We ran r2SCAN+rVV10 on orthorhombic Sn₄Pt in Ccce and found that its net spin moment is 0.00 μ_B/atom.
When trigonal Ta₂MnBa₃O₉ in P-3m1 is calculated with r2SCAN+U, the net spin moment is 0.00 μ_B/atom.
When trigonal Sn₃Yb₉O₂ in P-3m1 is calculated with r²SCAN, the net spin moment is 0.00 μ_B/atom.
We ran r²SCAN on orthorhombic AuNb in Cmme and found that its net spin moment is 0.00 μ_B/atom.
We ran r²SCAN on tetragonal OsMg₃Sc₂ in P4/mmm and found that its net spin moment is 0.00 μ_B/atom.
We ran r2SCAN+U on monoclinic VCeO₄F in C2/m and found that its net spin moment is 0.00 μ_B/atom.
We ran r²SCAN on tetragonal PtScSr in P4/nmm and found that its net spin moment is 0.00 μ_B/atom.
When orthorhombic Ir₅La₂B₄ in Fmmm is calculated with r²SCAN, the net spin moment is 0.00 μ_B/atom.
We ran r²SCAN on LiYMgWO6 in P21 and found that its net spin moment is 0.00 μ_B/atom.
We ran r2SCAN+U on monoclinic MnNiP₂O₇ in C2 and found that its net spin moment is 0.00 μ_B/atom.
We ran r²SCAN on orthorhombic CdK₂SiO₄ in Pca2₁ and found that its net spin moment is 0.00 μ_B/atom.
When monoclinic VCu₂O₅ in C2/m is calculated with r2SCAN+U (remark: the magnetic order is undecided), the net spin moment is 0.12 μ_B/atom.
When rhombohedral Ti₂ScN in R-3m is calculated with r²SCAN (remark: the magnetic order is undecided), the net spin moment is 0.00 μ_B/atom.
We ran r²SCAN on monoclinic AlMn₆Ge in C2/m and found that its net spin moment is 0.00 μ_B/atom.
When C3O6N8 in P21212 is calculated with r2SCAN+rVV10, the net spin moment is 0.00 μ_B/atom.
We ran r²SCAN on triclinic Zr₃Y₄O₁₂ in P-1 and found that its net spin moment is 0.00 μ_B/atom.
We ran r²SCAN on monoclinic CoS₂C₂N₂ in C2/m and found that its net spin moment is 0.00 μ_B/atom.
When tetragonal Hf₃GeO₈ in I-42m is calculated with HSE, the net spin moment is 0.00 μ_B/atom.
We ran r²SCAN on tetragonal Al₃PdTh in I4mm and found that its net spin moment is 0.00 μ_B/atom.
When rhombohedral Nb₃Li₃TeO₁₂ in R3 is calculated with r²SCAN, the net spin moment is 0.00 μ_B/atom.
When α-FeBiO₃ is calculated with r²SCAN, the net spin moment is 0.00 μ_B/atom. As measured, FeBiO3 (perovskite) has a saturation moment per atom of 0.01 μB (in a saturating field, 5 K, weak ferromagnetism of canted antiferromagnet, epitaxial film, SQUID magnetometry).
We ran r2SCANh on monoclinic Ti₅Cs₂O₁₁ in C2/m and found that its net spin moment is 0.00 μ_B/atom.
When orthorhombic GaPt₅Mn₂ in Pbam is calculated with r²SCAN (remark: the magnetic order is undecided), the net spin moment is 0.00 μ_B/atom.
We ran r2SCANh on orthorhombic Ag₂CaSiSe₄ in I222 and found that its net spin moment is 0.00 μ_B/atom.